Task: estimate the PBEsol ΔSCF on r2SCAN geometries result for a La-on-Hf substitution in Hf1 O4 Zr1 (Pc, no. 7) (polar orthorhombic phase, Hf and Zr in alternate (001) planes, charge -1, atom: Hf with 7 O at 1.98 to 2.28 Å, 3.8 Å from the defect) (remark: such values missed their lab check, which had only other elements; the frozen core may make Hf's shifts 10 to 20% too large).
Answer: Hf 4f core-level shift relative to the perfect crystal -0.25 eV